Pt5AlP [P4/mmm, #123] by r²SCAN -> mean interband contribution to Im ε between 800 and 2500 nm 24.8, spectrally averaged (700–1350 nm) volume-normalised absorption of a small nanosphere in water 2.2 μm² per μm³, spectrally averaged (400–700 nm) volume-normalised absorption of a small nanosphere in water 10.4 μm² per μm³
Ag2CdSiTeS3 [Cm, #8] by PBEsol, with HSE06's band energies -> acoustic-phonon resistivity share ρac/ρ for electrons (nearest 5%) 0.00 %, electron momentum scattering time 46 fs, electron mobility along the highest-mobility axis (full matrix elements) 400 cm² V⁻¹ s⁻¹, magnitude of the thermoelectric power α for electron doping of 10¹⁸ cm⁻³ within that model 270 μV K⁻¹, conduction-band density-of-states mass from the HSE06 band structure 0.20 m_e, hole transport lifetime τtr 11 fs